- C₁₀H₇Sb₃ (P1̄, #2): r2SCAN+D3(BJ) (remark: doubtful) hole mass (harmonic mean over directions) 0.742 m_e
- CdMnSe₂ (Cm, #8), (001) in-plane biaxial strain of -0.8%: DFT-LDA (remark: doubtful) hole mass (harmonic mean over directions) 0.673 m_e
- Pb3In4O9 (R32), on the lattice of Ba3In4O9: r2SCAN meta-GGA hole mass (harmonic mean over directions) 1.735 m_e
- Ba₂GaNbO₆ (P4/mmm, #123), uniaxially strained by -0.8% along [100]: GGA-PBEsol (remark: doubtful) hole mass (harmonic mean over directions) 1.462 m_e
- InGaB₂P₄ (C2, #5), ordered variant in C2: r2SCAN meta-GGA hole mass (harmonic mean over directions) 0.250 m_e, energy relative to the Amm2 order -10.05 meV/atom
- Zn₄S₂SeTe (P3m1, #156): GGA-PBEsol (remark: doubtful: the gap is so narrow that the bands may be inverted) hole mass (harmonic mean over directions) 0.260 m_e
- C₄H₄TlI₃N₂ (P1̄, #2), under 2 GPa pressure: rVV10 (remark: doubtful) hole mass (harmonic mean over directions) 4.871 m_e
- C8H8I4 (P21/c), +1% uniaxial strain along [010]: r2SCAN meta-GGA hole mass (harmonic mean over directions) 1.287 m_e
- N (Immm, #71): r2SCAN+D3(BJ) (remark: doubtful) hole mass (harmonic mean over directions) 5.690 m_e
- C₂₀H₁₄N₂ (P1̄, #2), under 3 GPa pressure: DFT-LDA hole mass (harmonic mean over directions) 2.542 m_e
- In₂SeS (R3m, #160): DFT-LDA hole mass (harmonic mean over directions) 0.128 m_e
- KLuO₂ (P6₃/mmc, #194): WC hole mass (harmonic mean over directions) 1.194 m_e